1. (2×1)-reconstructed Si(100) surface with each dimer atom capped by a single H, band of the Si-H stretch of SiH bonded to three Si (2 modes per cell) at the reacting site after the step Si-H* + CoCp2 → Si-C5H5* + CoH(C5H5), in-plane cell area of 1.2 nm²: DFT-PBEsol (remark: not checked against measurements; the product may have lower forms; rough, from few k-points) infrared intensity per cell, sum of the two in-plane polarizations 40 km/mol
2. amorphous phase of In-Ga-Zn-O with 4:1:1 cation stoichiometry, O atom (bonded to 2 In and 1 Ga; 3.15 Å from the defect) at an O vacancy holding one H (charge +1; as H on metal; the missing O was bonded to 4 In; nearest metals In at 2.1 Å, In at 2.3 Å, In at 2.5 Å, In at 2.6 Å and Ga at 3.3 Å): HSE06 on r2SCAN geometries (remark: such values missed their lab check; a learned potential made the glass) ¹⁷O quadrupole coupling C_Q (eQV_zz/h) 5.41 MHz
3. amorphous In-Ga oxide (In:Ga = 1:1), 36 Ga atoms, defect-free, quenched sample 5: DFT-r2SCAN (remark: such values missed their lab check; a learned potential made the glass) mean absolute C_Q(⁷¹Ga) (all sites) 16.2 MHz, magnitude of the ⁷¹Ga quadrupole coupling constant C_Q averaged over the 23 atoms with 4 O nearest neighbors 17.4 MHz, magnitude of the ⁷¹Ga quadrupole coupling constant C_Q averaged over the 11 atoms with 5 O nearest neighbors 14.5 MHz
4. rutile tin dioxide, substitutional Bi impurity at the Sn site ($\mathrm{Bi_{Sn}}$), charge 0, spin 1/2, about D2h symmetry: PBEsol on HSE06 geometries combined contribution of all bismuth atoms to the net spin magnetisation 0.17 electrons, combined contribution of all oxygen atoms to the net spin magnetisation 0.74 electrons, combined contribution of all tin atoms to the net spin magnetisation 0.09 electrons
5. Fe_3 cluster on the clean GaAs(110) surface, no reaction with the surface: rev-vdW-DF2 (remark: the same calculation in r2SCAN+rVV10 missed its lab check; an atom lies within the surface; rests on an intact structure that is metastable against reacting with the surface; its magnetic state differs between methods) energy change on going from the flat-lying to the heaped or upright form -0.32 eV
6. polar orthorhombic (Pca21) Hf0.5Zr0.5O2 with Y on 6.25% of the cation sites and H on 3.12% of the anion sites, stress-free, one quasi-random Hf15Zr15Y2O62H2 cell: DFT-PBEsol (remark: not checked against measurements) unit-cell parameter a 5.248 Å, unit-cell edge b 5.047 Å, lattice constant c 5.076 Å
7. clean Al(111), ordered monolayer of the phosphonic acid C2H7O3P (R-PO(OH)2 → RPO3H* + ½ H2, R = ethyl): optB88-vdW on rev-vdW-DF2 geometries (remark: not checked against measurements; a thicker slab binds a little more weakly; a small difference, which magnifies errors) reaction energy per additional molecule as coverage goes from 3.63 to 4.15 nm⁻² (negative if favourable) -2.7 eV, reaction energy per additional molecule as coverage goes from 4.15 to 4.84 nm⁻² (negative if favourable) -2.1 eV
8. cubic yttrium oxide, N–N complex ($\mathrm{N_{O}}$–$\mathrm{N_{O}}$), charge +3, spin 1/2, about C1 symmetry, nucleus: Y with 5 O at 2.13 to 2.29 Å and 1 N at 2.58 Å, 2.58 Å from the atom with the most spin: PBEsol on HSE06 geometries Voronoi atomic spin population ρ 0.017 electrons
9. amorphous Y2Si2O7, one Ne atom: transition-state theory on r2SCAN on r2SCAN+rVV10 geometries (remark: not checked against measurements; a learned potential made the glass; uncertain by an order of magnitude or more; a real film may be far more permeable) base-10 logarithm of the dilute-gas permeability P in mol/(m s Pa) at 25 °C, median across 5 cells -49.3, base-10 logarithm of the dilute-gas permeability P in mol/(m s Pa) at 200 °C, median across 5 cells -36.2, base-10 logarithm of the dilute-gas permeability P in mol/(m s Pa) at 400 °C, median across 5 cells -29.5, base-10 logarithm of the dilute-gas permeability P in mol/(m s Pa) at 900 °C, median across 5 cells -22.8
10. the aqueous cleavage of the Si-O bond of Si(CH3)(OH)2-OSiH3 (a cluster model of a low-k organosilicate) by water, 6 further explicit waters, in pure water, associative path: PBE0-D3(BJ)/SMD//B3LYP-D4 (remark: this method missed its lab check) Gibbs energy of activation at 25 °C taken as the largest increase from the reactants or any preceding minimum 91.9 kJ/mol, log10 of the Eyring rate constant per bond (s⁻¹) in pure water at 25 °C -3.3
11. single Sr atom on freestanding 1H-MoTe$_{2}$ monolayer with an Te divacancy formed by removing the top and bottom Te atoms of one column: r2SCAN+rVV10 (remark: this method missed its lab check) adsorption energy at the most stable site, relative to the isolated atom (positive = bound) 4.14 eV, transition-state energy for penetration relative to the free atom -2.28 eV, formation energy at the most stable site, referenced to bulk Sr -2.16 eV, E$_{f}$ of the penetration transition state (μ_Sr = bulk Sr) -0.30 eV, energy of the lowest-energy site referenced to the adatom on the pristine sheet -2.71 eV, relative energy of the pass-through transition state (zero: adatom on pristine sheet) -0.86 eV
12. gaseous Ga(iPr)3, name: triisopropylgallium: G0W0@ωB97X-D3(BJ)//ωB97X-D3(BJ) (remark: not checked against measurements) IE of occupied level 8, numbered from the top with degenerate levels merged 15.5 eV, IE of occupied level 9, numbered from the top with degenerate levels merged 18.8 eV, IE of occupied level 10, numbered from the top with degenerate levels merged 22.1 eV, IE of occupied level 11, numbered from the top with degenerate levels merged 24.4 eV, IE of occupied level 12, numbered from the top with degenerate levels merged 24.9 eV, IE of occupied level 13, numbered from the top with degenerate levels merged 25.0 eV
13. [Zr(C$_{6}$H$_{5}$O)(OH)$_{3}$(H$_{2}$O)$_{2}$] in water, distorted octahedral, singlet, ligand bound by 1 phenolic O; ligand, in any protonation state: phenolate: B3LYP-D4/C-PCM with no outer waters Zr–O(phenolic) bond length 2.043 Å, length of the shortest Zr–OH bond 2.015 Å, greatest zirconium–oxygen distance to coordinated OH⁻ 2.021 Å, Zr–O$_{w}$ bond distance 2.374 Å
14. Pd substituting for one Ni atom 4.0 Å beneath the (111) surface of ferromagnetic Ni: BEEF-vdW on rescaled rev-vdW-DF2 geometries (remark: the same calculation in rev-vdW-DF2 missed its lab check on pure metals) incorporation energy of Pd in place of Ni with respect to crystalline Pd and ferromagnetic crystalline Ni 0.28 eV
15. O vacancy with 2 N in place of 2 O beside it near the interface of monoclinic HfO2(001) on amorphous SiO2, within monoclinic HfO$_{2}$, 0.7 Å away from interface no. 1: DFT-HSE06 (remark: one site in one model; a nearby site is lower; a lower state of another sort isn't counted; this method missed its lab check) ε(+2/0) − E$_{VBM}$ (monoclinic HfO$_{2}$) 2.16 eV
16. cobalt aluminide in Pm$\bar{3}$m, fully relaxed (001)[100] shear deformation: DFT-r2SCAN (remark: run without spin, though a magnetic state lies lower at the highest stress) strain energy at 21% shear strain 233.4 meV per atom, strain energy at 24.5% shear strain 306.8 meV per atom, strain energy at 28% shear strain 384.5 meV per atom, strain energy at 31.5% shear strain 463.0 meV per atom, strain energy at 35% shear strain 539.7 meV per atom
17. elementary step Al(CH$_{3}$)$_{2}$Cl* → Al(CH$_{3}$)$_{2}$* + Cl* on NiAl(110) (Al/Ni termination) precovered with 7.5 Cl nm⁻², in-plane cell area 0.94 nm²: harmonic transition-state theory on RPBE//rev-vdW-DF2 (remark: the layer rearranges into a higher form than its reference, and a lower one may exist; an adsorbed state may be short-lived; no saddle was found on the path; may be too fast, as any rise to the separated fragments isn't counted; the reactant is unbound in this method, so this means little) log₁₀ of the forward rate constant k$_{f}$ (s⁻¹) at 200 °C 2.2, log₁₀ of the forward rate constant k$_{f}$ (s⁻¹) at 300 °C 4.2, log₁₀ of the forward rate constant k$_{f}$ (s⁻¹) at 400 °C 5.6
18. freestanding (110)-oriented rutile TiO$_{2}$ (P42/mnm) film 6 cation layers thick, 2×1 surface cell, unpassivated surfaces, 1 Al_Ti and 1 F_O co-doping per 38 Å² supercell, dopants in the first (outermost) cation layer: PBEsol on r2SCAN+rVV10 geometries (remark: not checked against measurements) solution energy (taking up corundum and HF and giving off rutile TiO2 and H2O) -0.402 eV per Al, change in the vacuum level difference across the slab relative to the undoped slab (surface closer to the dopants minus surface farther away) -0.07 eV
19. CH$_{3}$CH$_{2}$I(a) → C$_{2}$H$_{5}$(a) + I(a) on Ru(0001) precovered with 1.3 2,4-dimethylpentadienyl/nm², 1.59 nm² cell, dmpd: 2,4-dimethylpentadienyl: r2SCAN+rVV10//rev-vdW-DF2 (remark: the same calculation in rev-vdW-DF2 missed its lab check on clean surfaces' barriers; the clean surface's cell may differ in width; further bonds break past the saddle) transition-state energy relative to that on the clean surface, both referenced to the gas phase 0.26 eV
20. amorphous MgSiO3, reaction Si-O + H2 → Si-H + H-O of one molecule with one Si-O bond, at one 1.73 Å bond picked as typical, with the attacked Si bonded to 4 O, and the leaving O to 2 Si and 1 Mg at angles of 94° and 158° to the bond: PBE0-D3(BJ) on r2SCAN+rVV10 geometries (remark: the same calculation in r2SCAN+rVV10 missed its lab check on reaction energies; a learned potential made the glass; other bonds change too; the search is unsure in glasses with a metal) reaction energy relative to the gas-phase molecule and the pristine glass (negative = exothermic) 1.55 eV
21. an adlayer of atomic F on Al-terminated Ni2Al3(10-11), 1.21 nm² cell: rev-vdW-DF2 (remark: not checked against measurements; the surface itself rearranges; at best metastable in rev-vdW-DF2; may be far too high, as forms that rebuild the surface were set aside) adlayer formation energy per adsorbate at 16.5/nm², with gas-phase F$_{2}$ as the reference state -4.48 eV
22. copper in Fm$\bar{3}$m, randomly distributed I_Cu substitutional defects, N$_{defects}$/N$_{sites}$ = 5.8/100: DFT-PBEsol (remark: the lattice partly rebuilt itself on relaxing; a cell changed shape, which a film might not allow; not fully relaxed) density ρ 9.02 g/cm^3, volumetric strain with respect to the ideal crystal with an equal number of sites (error bar of at least 0.5 percentage points) 9.8 %
23. tetragonal germanium dioxide, substitutional Hg impurity at the Ge site ($\mathrm{Hg_{Ge}}$), charge +1, spin 1/2, about D2h symmetry, nucleus: O with 2 Ge at 1.87 to 1.94 Å and 1 Hg at 2.00 Å, 2.0 Å from the atom with the most spin, mean of 4 alike: DD-PBE0 on HSE06 geometries Fermi contact hyperfine coupling a$_{iso}$ of ¹⁷O -11.6 MHz, ¹⁷O anisotropic hfi parameter (A∥ − a)/2 -8.59 MHz, electric quadrupole interaction constant eQV_zz/h of O-17 11.5 MHz, Voronoi atomic spin population ρ 0.045 electrons
24. germanium (100) surface, initially bare with p(2×2) buckled dimers, with 6.3 × 10¹⁴ S atoms/cm² adsorbed, reaction H2S(g) → S(surface) + H2(g), surface area of 1.28 nm² per cell: r2SCAN+rVV10 (remark: this method missed its lab check on metals; a rebuilt layer, which a real surface needn't reach) mean energy of reaction for building up this coverage from zero -1.03 eV